First-principles data

compound  symmetry  theory  result
InSbTe3  #160  vdW-DF-cx  net magnetic moment μ 0.00 μB per atom
TiNiRh2 intermetallic  #123  r2SCAN  elastic shear modulus 119 GPa; Young's modulus E 305 GPa